Computed values

| compound | case | functional | remark | lowest eigenvalue of ε(0) | middle principal value of the diagonalised static permittivity tensor | largest eigenvalue of the static dielectric tensor |
|---|---|---|---|---|---|---|
| SrZrO₃ perovskite with combined La_Sr and K_Sr substitution (1 and 1 per 8 f.u.) | lowest-energy config. found, stress = 0, SG Pm, pseudocubic a ≤ b ≤ c, single domain, 0 K, const. strain | DFT (LDA) | the same calculation in r2SCAN+rVV10 missed its lab check; the cell is polar, so this may be a frozen ferroelectric's response | 29.2 | 33.2 | 34.5 |